Calculated properties

r2SCAN run on Sc2NbC2 (R-3m) finished: shortest Sc–C distance = 2.24 Å, shortest Nb–C distance = 2.27 Å